When the (100) surface of LuCuAs2 (P4/nmm) (7.6 Å film) is calculated with vdW-DF, the DOS near EF (about ±0.2 eV) is 0.150 states/eV per atom.
We ran MS0 on I at the S position (IS) in hexagonal TiS (#187) (1 in every 27 substituted) and found that its DOS near EF (about ±0.4 eV) is 0.267 states/eV per atom.
We ran rev-vdW-DF2 on a sheet of FeRhSe2 (P-4m2) (3 layers) and found that its E_vac − EF is 4.08 eV.
We ran r2SCAN on Ca at the Mg position (CaMg) in tetragonal SrMg₂InGe (#107) (1 in every 10 substituted) and found that its ΔE_sub is 0.21 eV.
We ran PET-OMAD-S (machine-learned potential) on orthorhombic CaCu₂Pd₂Zn₂ (#44) and found that its polycrystalline shear modulus in the Voigt-Reuss-Hill approximation is 36.73 GPa, its E_VRH is 99.10 GPa, its frequency of the highest optical mode at Γ in the computed cell is 259.2 cm⁻¹, its alloy formation enthalpy from the I4/mmm parent compounds CaCu₄Zn₂ and CaPd₄Zn₂ is -46.30 meV per atom, its Poisson's ratio (Hill) is 0.349 and its vL (polycrystal) is 4.449 km s⁻¹.
When monoclinic Sc₂Te₅S (#8) is calculated with LDA (remark: doubtful: it includes the strain energy of another functional's geometry), the alloy formation enthalpy from the Cmcm parent compounds ScTe₃ and ScS₃ is 44.36 meV per atom.
We ran mTASK on the (001) surface of monoclinic CsZnBr₃ (#12) (film thickness 11.6 Å) (remark: doubtful: the result may have an error that comes from the set-up or the analysis) and found that its theoretical minimum direct band gap is 6.592 eV.
We ran r2SCAN on a neutral H interstitial in Hf3Zr2C5 (I4/mmm) (50-atom cell) and found that its max. displacement of host atoms is 0.093 Å.
We ran vdW-DF-cx on tetragonal RhCu₂Al₃ (#123) and found that its DOS near EF (about ±0.4 eV) is 0.327 states/eV per atom.
We ran PET-OMat-S (machine-learned potential) on triclinic Hf₄Pt₄ZnCd₃ (#2) and found that its polycrystalline transverse sound velocity is 1.849 km s⁻¹ and its Debye temperature derived from elastic moduli is 233.4 K.
When monoclinic Na₂Li₂ZrS₃O (#8) is calculated with PBEsol, the effective mass of electrons is 1.39 m₀.
We ran PBEsol on C at the N position (CN) in trigonal Sc₃N₂ (#164) (1 in every 14 substituted) and found that its ΔE_sub is 2.68 eV.